According to r2SCAN+D3(BJ)-ATM, the neutral titanium vacancy (11-fold site) in BiTi₃ in C2 (32-atom supercell) has a DOS within ~0.4 eV of EF of 1.041 states/eV per atom.